Y6Si2CI6 in C2/m, #12; HSE06+D3(BJ) (remark: doubtful: it includes the strain energy of another functional's geometry); alloy formation enthalpy from the R-3m parent compounds Y2CI2 and Y2SiI2: 25.35 meV/atom